[PET-OMAD-S (machine-learned potential)] monoclinic CaY3Zr2N6 in C2/m, no. 12: cell volume per atom = 13.3 A^3/atom